Calculated properties

crystal & space group & system & method & remark & result \\
\hline
B2AlN3 & I-4m2 & (100) slab, d_slab = 8.2 Å & DFT-PBE & - & mean nearest-neighbour (NN) spacing 1.594 Å; slab thickness d between the centres of the outermost atoms 7.006 Å; closest atom–atom distance 1.495 Å \\
LaCuAl3 & - & (100) film, about 8 Å thick, with Co for the outermost Cu & DFT-PBEsol & - & mean nearest-neighbour (NN) spacing 2.543 Å; vertical distance between the top and bottom atoms 6.736 Å; nearest-neighbor distance between a substituted site and the rest of the film 2.338 Å \\
MgZnSn2O6 & R3 & neutral H_i, 40-atom supercell & DFT-PBEsol & - & greatest distance moved by any host atom 0.248 Å \\
FeB-type zirconium monosilicide & - & (100) slab, d_slab = 3.5 Å & DFT (LDA) & doubtful: it includes the strain energy of another functional's geometry & surface energy σ 2.64 J/m² \\